Simulation summary

Formula & Space group & Case & Method & Remark & Result \\
\hline
monoclinic HfO2 & P21/c & C on O's site next to interstitial H, charge 0, spin 1/2, on the O site with 3 Hf at a mean 2.08 Å, about C1 symmetry, nucleus: C with 1 H at 1.10 Å and 3 Hf at 2.18 to 2.30 Å, part of the defect and with the most spin & HSE06 & this charge is never the stable one & ¹³C isotropic hyperfine parameter a_iso 49.7 MHz; axial component b of the carbon-13 hyperfine tensor (A∥ = a + 2b) 63.7 MHz; atomic spin population (Voronoi partitioning) 0.687 electrons; Ns↑ − Ns↓ in the atom's PAW sphere 0.019 electrons; integrated p spin density inside the atomic PAW sphere 0.358 electrons \\
a-SiO2 surface at a coverage of 4.1 F nm⁻² & - & etch step (*O)SiF3 + CH3F(g) → *OCH3 + SiF4(g) (CH3F breaking the last Si-O back bond; once the site has reacted with 1 HF), Si site with initial Si-F bond lengths of 1.56, 1.57 and 1.57 Å and Si-O of 1.61 Å, cleavage of the 1.61 Å bond, 1.45 nm² surface cell & HSE06-D3(BJ)//r2SCAN+rVV10 & not checked against measurements; one patch of a glass that a learned potential made; one site of one small amorphous model; the surface is metastable, as it has a lower form & reactant adsorption energy (negative if bound) -0.12 eV; ΔE (separated reactants → separated products) -0.02 eV; E(separated products) − E(separated reactants) at the best site found -0.28 eV; reaction energy from separated reactants to adsorbed products -0.39 eV \\
Ru(0001) with a quarter monolayer of atomic oxygen adsorbed at hcp hollows in a (2×2) arrangement & - & Cl atom (bonded to 3 Ru of the surface) of the adsorbed product of the step TiCl4 → TiCl3* + Cl*, at a coverage of 0.99/nm² & RPBE ΔSCF on r2SCAN+rVV10 geometries & not checked against measurements; the product may have lower forms & Cl 2p3/2 core-electron binding energy shift (ΔCEBE) relative to Cl bound to Ti in an isolated TiCl4 molecule once the adsorbate-free substrate's work function is added -2.23 eV \\
InGaZnO4 (amorphous, low density, 4.75 g/cm³) & - & O atom (bonded to 1 In, 1 Ga and 1 Zn; 2.74 Å from the defect) at interstitial H (charge +1; as a hydroxyl; nearest metals In at 2.5 Å, In at 2.6 Å, In at 2.7 Å, Zn at 2.9 Å and Ga at 3.2 Å) & LAK on r2SCAN geometries & such values missed their lab check; a learned potential made the glass & C_Q (e²qQ/h) of ¹⁷O 4.99 MHz \\
one Ni atom on a perfect GaS monolayer without a substrate & - & - & r2SCAN+rVV10 & this method missed its lab check & binding energy at the most stable site, relative to the free atom (positive = bound) 3.86 eV; relative energy of the permeation transition state (reference: isolated atom) -2.08 eV; ΔE at the most stable site vs. bulk Ni 0.99 eV; energy relative to bulk Ni at the transition state for passing through 2.77 eV \\
decomposition of surface-bound CH into carbon and H adatoms on Rh(211) & - & - & r2SCAN+rVV10//rev-vdW-DF2 & the same calculation in rev-vdW-DF2 missed its lab check; the slab's lower magnetic state isn't used & forward activation barrier from the adsorbed reactant 0.72 eV \\
gas-phase reaction SiCl4 + H2O → SiCl3(OH) + HCl & - & - & transition-state theory on ωB97M-V//PBE0-D3(BJ) & not checked against measurements; the barrier from the reactants' complex may be much higher & log10 of the pseudo-first-order rate constant in s⁻¹ at 100 Pa of co-reactant and 200 °C -6.6; log10 of the pseudo-first-order rate constant in s⁻¹ at 100 Pa of co-reactant and 300 °C -4.9; log10 of the pseudo-first-order rate constant in s⁻¹ at 100 Pa of co-reactant and 400 °C -3.7 \\
cubic CoAl intermetallic & No. 221 & B bound to the Co vacancy & r2SCAN & not checked against measurements; run without spin, though r2SCAN would give the crystal moments & log₁₀(N_vac/N_host) for a trapped B fraction of 0.5 at T = 100 °C -21.2; log₁₀(N_vac/N_host) for a trapped B fraction of 0.5 at T = 400 °C -12.2; log₁₀(N_vac/N_host) for a trapped B fraction of 0.5 at T = 800 °C -8.0 \\
amorphous 2:2:1 indium-gallium-zinc oxide & - & In atom (bonded to 6 O at 2.12 to 2.48 Å), sample 5, generated by quenching, no defect introduced & r2SCAN & such values missed their lab check, which had only other elements; a learned potential made the glass & ¹¹⁵In C_Q -191 MHz; quadrupolar asymmetry parameter ηQ 0.45 \\
surface reaction SiH2_ads → SiH_ads + H_ads on C54-type TiSi2(131) terminated by both Si and Ti atoms (axis convention a < b < c) & - & - & RPBE//rev-vdW-DF2 & not checked against measurements & surface reaction energy ΔE, each adsorbate in its own cell 0.09 eV \\
oxygen-deficient Sc-doped rutile TiO2 (2 Ti-site Sc and 1 O vacancy in 8 f.u.) & - & Imm2 configuration, lowest in energy of those found, (001) film with biaxial strain η = 0% & r2SCAN+rVV10 & not checked against measurements & relative contribution of O orbitals to the VB edge 0.99; CBM Ti fraction 0.90; CBM O fraction 0.08 \\
second TS of H3PO4-promoted hydrolytic Si–O bond scission in aqueous Si(OSiH3)F2-OSiH3 (a molecular model of SiO2) & - & 3 further explicit waters, etchant at 1 mol/L, associative path; at this point: H transfer & ωB97M-V/SMD//B3LYP-D4 & - & Wiberg bond order (WBO) of the silicon–oxygen bond to the leaving group 0.70; central Si atomic charge (IAO) 1.95 e; IAO charge on the leaving O -1.02 e \\
an adlayer of SiH on Mo(321) & - & 1.11 nm² cell & RPBE//rev-vdW-DF2 & - & mean formation energy per adsorbate at 0.9 per nm², against SiH4(g) and H2(g) -1.49 eV; mean formation energy per adsorbate at 3.6 per nm², against SiH4(g) and H2(g) -1.46 eV; mean formation energy per adsorbate at 5.4 per nm², against SiH4(g) and H2(g) -1.35 eV; mean formation energy per adsorbate at 7.2 per nm², against SiH4(g) and H2(g) -1.25 eV; mean formation energy per adsorbate at 9.0 per nm², against SiH4(g) and H2(g) -1.16 eV; mean formation energy per adsorbate at 10.8 per nm², against SiH4(g) and H2(g) -1.12 eV \\
Cr(001)/P4mm-PbTiO3(001)/Cr(001) junction in short circuit & - & tFE = 17 cation layers, PbO-terminated, BCC Cr strained to the ferroelectric's lattice, sharp interfaces, single domain & RPBE on r2SCAN+rVV10 geometries & not checked against measurements; carriers spilled into the film in r2SCAN+rVV10, so barriers and fields reflect a pinned band edge, not the interface & through-thickness electric field in the film (positive along P, negative against it) 0.5 MV/cm \\
adsorbate-free Si(001)-(2x1) & - & band of the antisymmetric Si-H stretch of SiH3 bonded to Ge (2 modes per cell) at the reacting site after the step SiH4(g) → SiH3* + H* (at neighbouring atoms of two dimers in one row (bare Ge and bare Ge)), A_cell = 2.4 nm² & r2SCAN+rVV10 & the product may have lower forms & lower end of the band's harmonic frequency range 2224 cm-1; harmonic frequency ω of the band's highest-frequency mode 2232 cm-1 \\
a (100) superlattice of anatase TiO2 and SnO2 & - & 1 and 1 cation planes in turn, stress-free, space group Pmma, the ideal anatase cell's axes & PBEsol & the same calculation in r2SCAN+rVV10 missed its lab check & frequency of the soft mode polarized along a 105 cm-1; b-axis soft-mode frequency 36 cm-1; soft-mode frequency along the c axis 394 cm-1; soft-mode fraction of the ionic dielectric constant along a 0.72; ratio of the soft-mode dielectric strength to the ionic permittivity along b 0.58; soft-mode fraction of the ionic dielectric tensor component ε_ion,cc 0.86 \\
Si(NHSiH3)2(OH)-NHSiH3 + N(CH3)4⁺/OH⁻ reaction in water (Si–N cleavage, silicon nitride cluster model) & - & associative route in 1 M pre-associated etchant with 3 extra explicit solvent waters & r2SCAN-D4/SMD//B3LYP-D4 & this method missed its lab check; ωB97M-V's Si-N barriers are far below those from measured etch rates & maximum Gibbs energy rise from the reactants or any minimum to a later transition state at 25 °C 57.7 kJ/mol; log10 of the pseudo-first-order Eyring rate constant per bond in s⁻¹ at 25 °C and 1 mol/L preassociated etchant 2.7 \\
non-crystalline TiO2 with 4.1 surface OH groups per square nanometer & - & reaction O-H* + Ru(tmm)(CO)3 → O-Ru(CO)3(tmm·H)* (Ru(tmm)(CO)3 = tricarbonyl(trimethylenemethane)ruthenium) at a full inhibitor layer of ethanol (bound by EtOH + OH* → C2H5O* + H2O; 4.1 per nm²), less one molecule per cell,, in-plane cell area 1.46 nm², pressure of the gas 10 Pa & transition-state theory on ωB97M-V//r2SCAN+rVV10 & not checked against measurements; one patch of a glass that a learned potential made; the product can fall back, so it assumes a further step that takes 1 s; with estimated vibrations & log10 of the net turnover frequency in s⁻¹ at 150 °C, neglecting competing reactions -13.1; log10 of the net turnover frequency in s⁻¹ at 250 °C, neglecting competing reactions -10.8; log10 of the net turnover frequency in s⁻¹ at 350 °C, neglecting competing reactions -10.4 \\
gas-phase reaction InCl2(OMe) → InCl(OMe) + Cl & - & - & a collision-limit estimate on ωB97M-V//PBE0-D3(BJ) & not checked against measurements & log10(k∞,max/s⁻¹) at 200 °C -23.6; log10(k∞,max/s⁻¹) at 300 °C -16.6; log10(k∞,max/s⁻¹) at 400 °C -11.6 \\
oxygen solute at the Σ11[1-10](113) symmetrical tilt grain boundary in face-centered cubic aluminum & - & preferred segregation site, areal solute density 1/0.93 nm⁻² & r2SCAN & - & solute-to-nearest-Al distance for the O solute 1.86 Å; Voronoi volume VV of solute O 10.4 Å3 \\
amorphous 5:1:6 indium-gallium-zinc oxide & - & In atom (bonded to 5 O; 3.61 Å from the defect) at an O vacancy holding two H (charge 0; as two H on metals; the missing O was bonded to 1 In and 3 Zn; nearest metals Zn at 1.9 Å, Zn at 1.9 Å, In at 2.1 Å, Zn at 2.2 Å and In at 3.6 Å) & r2SCAN & not checked against measurements; a learned potential made the glass; with the core hole its sign may differ & In 1s binding energy shift in the initial-state approximation, relative to the In mean in the pristine film 0.37 eV; initial-state In 1s core-level shift (CLS) from the same atom's binding energy in the pristine structure 0.08 eV \\
bare Ir(111) slab & - & C atom (bonded to 3 H and C) of intact adsorbed acetic acid, at a coverage of 0.98/nm² & r2SCAN ΔSCF on r2SCAN+rVV10 geometries & not checked against measurements & initial-state (IS) contribution to the C 1s core-electron binding energy (CEBE) shift from C coordinated by 3 H and one C in gaseous AcOH, corrected by adding the adsorbate-free substrate's work function 1.38 eV \\
surface reaction Al(CH3CH(CH2)CH3)Cl2(ads) → Al(CH3CH(CH2)CH3)Cl(ads) + Cl(ads) on Al3Sc(111) with Al/Sc termination & - & - & r2SCAN+rVV10//rev-vdW-DF2 & the same calculation in rev-vdW-DF2 missed its lab check & forward activation barrier from the adsorbed reactant 0.11 eV; transition-state energy relative to the gas-phase reactant -1.87 eV \\
amorphous indium zinc oxide with an atomic In:Zn ratio of 1:1 & - & H atom (neighbours Zn at 1.82 Å (which has 4 O), Zn at 1.82 Å (4 O); nearest O at 2.35 and 2.65 Å) at interstitial H (charge 0; as H on metal; nearest metals Zn at 1.8 Å, Zn at 1.8 Å, Zn at 2.9 Å, Zn at 3.1 Å and In at 3.6 Å) & r2SCAN & a learned potential made the glass; this form is never the stable one in HSE06 & Ns↑ − Ns↓ in the atom's PAW sphere 0.188 electrons \\
AlN (wurtzite, P6_3mc) & - & (0001)-oriented film, ε = 0% (biaxial), monodomain & r2SCAN & not checked against measurements & elastic constant C11 407 GPa; elastic constant C12 138 GPa; elastic constant C13 105 GPa; elastic constant C33 384 GPa; elastic constant C44 123 GPa \\